formula  symmetry  case  theory  remark  result
fully OH-capped 4H-SiC(0001) surface, one OH per topmost Si  -  ordered monolayer of the aminosilane C16H21NSi (O-H* + R-SiMe2(NMe2) → O-SiMe2R* + HNMe2, R = biphenyl-4-yl), coverage 3.05 molecules nm⁻², 2 per surface cell  rev-vdW-DF2  on the hexagonally stacked one of this polytype's two terraces  mean number of surface anchoring bonds 1 per molecule; average length of the bonds between the molecule's silicon and surface oxygen 1.69 Å
Mn at the coincidence interface of Mo(110) with N-terminated wurtzite AlN(000-1)  -  one solute atom per 0.84 nm², matched at 6:5 surface cells, rotated by 19.5°, AlN strained by 1.4% and -0.6%  GGA-PBEsol  the same calculation in r2SCAN missed its lab check; an idealized interface, with no sites tried inside the AlN  Rice-Wang ΔW_sep per solute, solute retained on the cleaved Mo surface (< 0 embrittling) 0.12 eV
the (44-83) twin boundary in WC-type TaN  -  -  r²SCAN  not checked against measurements; a lower structure may exist; may not be converged; the cut leaves faces that lie above the crystal's plain ones  work of separation (W_sep) 4.28 J m-2
amorphous mixed oxide of indium, gallium and zinc in the atomic proportions 4:1:1  -  O atom (bonded to 4 In; 2.95 Å from the defect) at an O vacancy (charge 0; the missing O was bonded to 3 In; nearest metals In at 1.7 Å, In at 2.1 Å, In at 2.5 Å, In at 3.1 Å and In at 3.1 Å)  r²SCAN  such values missed their lab check; a learned potential made the glass; it may ionize in a larger cell; the sign means little, as η is near 1  ¹⁷O quadrupole coupling constant (C_Q) -2.04 MHz; ηQ 0.99
H interstitial near the interface between HfO2/SiO2 and Si0.75Ge0.25(001) strained to Si  -  0.0 Å into the Si0.75Ge0.25 from interface 1, the upper (001) face of Si0.75Ge0.25 against SiO2, bonded to 1 Ge + 1 Si at charge +1, bonded to 1 Si at charge -1  HISS  one site in one model; the same calculation in HSE06 missed its lab check  +1/0 trap level above the Si0.75Ge0.25 valence band edge 0.60 eV; 0/-1 trap level above the Si0.75Ge0.25 valence band edge 1.01 eV
wurtzite gallium mononitride  -  Bi_Ga center, q = +2, defect density 1×10²⁰ cm⁻³, without phonon-carrier scattering, orientational average  HSE06 (partly with r²SCAN force constants) + T-matrix and Boltzmann transport  the same calculation in r2SCAN missed its lab check on dopants that give free carriers; the defect's scattering is probably a little low; from a small supercell, whose images affect the defect strongly  300 K lattice thermal conductivity with phonon MFPs boundary-limited to 20 nm 15.7 W/(m·K); 300 K lattice thermal conductivity with phonon MFPs boundary-limited to 100 nm 31.7 W/(m·K); 300 K lattice thermal conductivity with phonon MFPs boundary-limited to 1000 nm 52.8 W/(m·K)
freestanding graphene  -  one impact of a neutral 25 eV Ar atom, incident along the normal, aimed at a point 0.1 Å from the middle of the widest gap between the top atoms, trajectory axis 1.32 Å from a surface-top C and 1.36 Å from another surface-top C, slab temperature 0 K  r²SCAN molecular dynamics  not checked against measurements; one trajectory, not a mean  Ar kinetic energy after reflection 1.69 eV; E_f/Ei of the scattered Ar 6.7 %; Ar reflection angle (from the surface normal) 3 degrees; angle through which the reflected Ar projectile is deflected from its original direction 177 degrees
Si substituting for Hf at the 180° domain wall on (010) in ferroelectric orthorhombic (Pca2_1) HfO2  -  with the tetragonal pattern reversed and the polar layers in register, which is locally Pbca, at -2% biaxial strain across the polar axis, charge 0, defect at (0, 0, 0) of the non-polar parent's cell, one defect per 52 Å² of wall  r²SCAN+rVV10  -  shortest bond length of Si at its most favourable position at the domain wall 1.69 Å; q_Bader(Si) at the most stable domain-wall site 3.29 e; distance from Si to its nearest bonded neighbor in the preferred domain 1.69 Å; QTAIM (Bader) net charge of Si in its favored domain 3.29 e
amorphous mixed oxide of indium, gallium and zinc in the atomic proportions 1:2:1  -  O atom (bonded to 1 In and 2 Ga; 2.73 Å from the defect) at interstitial H (charge -1; as a hydroxyl; nearest metals Ga at 2.4 Å, Zn at 2.6 Å, In at 3.0 Å, Ga at 3.1 Å and Ga at 3.5 Å)  LAK on r²SCAN geometries  such values missed their lab check; a learned potential made the glass; it may ionize in a larger cell; metals trap two of the electrons, and in HSE06 such forms are almost never as stable as charge +1  ¹⁷O quadrupole coupling constant (C_Q) 5.21 MHz
zinc-blende SiGe  -  Ni_Si center, an ordered alloy, charge -1, spin 1/2, about Cs symmetry, nucleus: Ge with 1 Ni at 2.29 Å and 3 Si at 2.35 to 2.43 Å, 2.29 Å from the atom with the most spin  DD-PBE0 on HSE06 geometries  not the lowest state that a search found; not HSE06's ground state  spin density integrated over the atom's Voronoi cell -0.010 electrons
adsorbed SiH2Cl on Si-terminated NbSi2(10-12) carrying 9.1 pre-adsorbed Cl per nm²  -  supercell area of 1.53 nm²  rev-vdW-DF2  this method missed its lab check on clean surfaces; the surface itself rearranges; the layer rearranges into a higher form than its reference, and a lower one may exist; an adsorbed state may be short-lived; the layer has a lower arrangement that the search missed; the search may have missed a lower arrangement of the layer; may include a further rebuilding of the surface  formation energy referenced to gas-phase SiH4, HCl and H2 -0.77 eV; shift in adsorption energy vs. the clean surface (positive if weaker) 1.01 eV
aqueous conversion of [V(C5H7O2)(H2O)4]²⁺ (octahedral, triplet, ligand bound by 2 carbonyl O) to [V(C5H7O2)(H2O)5]²⁺ (capped octahedral, triplet, ligand bound by 2 carbonyl O)  -  balanced by liquid water; ligand, in any protonation state: acetylacetonate  LC-ωPBE-D3(BJ)/SMD//B3LYP-D4 with no outer waters  not checked against measurements  ΔG°(25 °C) 40.5 kJ mol⁻¹
alpha-aluminium oxide  R-3c, #167  O_i–Ga_Al complex, minimum-energy configuration at every charge state  r²SCAN  not checked against measurements  lowest principal value of the elastic dipole tensor for q = -2, EF = E_VBM (positive = expansive) 5.9 eV; intermediate principal value of the elastic dipole tensor (positive = expansive) for charge state -2, Fermi level at the VBM 30.3 eV; largest eigenvalue of the defect force-dipole tensor at charge -2, with the Fermi level at the valence band edge (positive when the defect expands the lattice) 32.4 eV
H-terminated Si(100)-(2×1) with one H per dimer atom  -  reaction Si-H* + B(OiPr)3 → Si-B(OiPr)2* + iPrOH (ligand exchange on a hydrogen-ended surface), cell area 1.18 nm²  r²SCAN+rVV10  so low a frequency is only rough  lower bound for the imaginary frequency ν‡ at the saddle point 152 cm^-1
hafnium zirconate  Pc, #7  H_i–W_Hf complex, overall spin moment 1 μB when the defect charge is 0, 2 μB when it is -1, metastable arrangement when it is -1  HSE  -  transition level ε(0/−1) measured from the VBM 4.33 eV; transition level ε(0/−1) measured down from the CBM 1.29 eV
MeOH adsorbed on α-quartz SiO2(10-10) with 7.6 vicinal silanols per nm²  -  molecular adsorption, coverage 0.76 nm⁻²  r²SCAN+rVV10  -  smallest H-acceptor separation among surface-donated O-H···O hydrogen bonds 1.51 Å; largest change in oxygen-hydrogen bond length on adsorption 0.017 Å; largest change in carbon-oxygen bond length on adsorption 0.010 Å; largest change in carbon-hydrogen bond length on adsorption -0.003 Å